Zn3PIBr2 (Pm, #6) by HSE06 with spin-orbit coupling => uniaxial spin fraction at the CB edge (HSE06) 53 %, CBM spin splitting (HSE06) 0.000 meV, energy gap E_g from the HSE06 hybrid functional with spin–orbit interaction 2.81 eV, single-axis spin fraction at the valence band edge in HSE06 99 %, valence-band-edge spin splitting calculated with HSE06 1 meV, Rashba parameter at the conduction band minimum (HSE06) 0.05 eV Å
germanium disulphide-II by hybrid DFT (HSE06) => computed smallest direct gap 3.86 eV